First-principles data

Q: What does DFT (r2SCAN) give for S substituting for Te in CsLaTe2 (R-3m) (1 in 14)?
A: The lattice constant a is 4.738 Å, the lattice constant c is 26.65 Å, the mean distance from the doped site to its 3 nearest neighbours is 2.921 Å and the change in volume per atom is -1.711 %.

Task: estimate the r2SCAN+SOC result for a W$_\text{Mo}$ (q = 0) center in Mo$_{2}$W$_{5}$Ta (Pbam) (32-atom cell).
Answer: density of states within about 0.4 eV of the Fermi level 0.393 states/eV per atom

Task: estimate the PET-OMat-S (machine-learned potential) result for a V$_\text{Ir}$ (q = 0) center (8-fold site) in InIr$_{4}$Y$_{5}$ (P4/mmm) (40-atom cell, from the pure elements).
Answer: defect formation energy 1.36 eV

Task: estimate the DFT (r2SCAN) result for NiCu$_{3}$V$_{4}$ (Fmm2) (remark: doubtful: the cell and its end members may not have kept one structure).
Answer: energy of mixing from VNi and VCu in the Pmma structure 12.06 meV/atom

Q: What does DFT (PBEsol) give for a Ge$_\text{Sn}$ center in CrZnSnSe$_{4}$ (Imma) (1 in 4)?
A: The density of states within about 0.4 eV of the Fermi level is 0.277 states/eV per atom, the spin polarisation near the Fermi level is 10.24 %, the net spin moment of the cell is 9.819 μB and the largest spin moment on one atom is 2.609 μB.

Task: estimate the hybrid DFT (HSE06) result for an Ag$_\text{Zn}$ center in Zn$_{2}$Cu$_{2}$Ca (I4/mmm) (1 in 10).
Answer: density of states within about 0.4 eV of the Fermi level 0.365 states/eV per atom

Q: What does DFT (PBEsol) give for Sc$_{4}$Y$_{2}$As$_{3}$Te$_{3}$ (P$\bar{1}$)?
A: The energy of formation is -1.42 eV/atom.

Task: estimate the DFT (PBEsol) result for Sc$_{5}$MgSe$_{6}$ (C2/m).
Answer: lowest optical phonon at the zone centre (negative if imaginary) 47.78 cm⁻¹

Q: What does r2SCAN+D3(BJ)-ATM give for Cu$_{9}$Ag (P4/mmm)?
A: The density of states within about 0.2 eV of the Fermi level is 0.285 states/eV per atom.

Q: What does DFT (r2SCAN) give for a V$_\text{Ni}$ (q = 0) center (next to 9 Ni and 3 Sn) in SnNi$_{5}$ (R32) (24-atom cell) (remark: doubtful)?
A: The net spin moment of the cell is 7.017 μB.

Task: estimate the DFT (PBEsol) result for a neutral Al vacancy in Mn3AlB4 (Pmmm) (32-atom cell, from the pure elements).
Answer: defect formation energy 2.54 eV

Q: What does hybrid DFT (HSE06) give for a (10$\bar{1}$0)-oriented PdF$_{3}$ surface (P321) (10.9 Å film)?
A: The calculated band gap is 0.00 eV.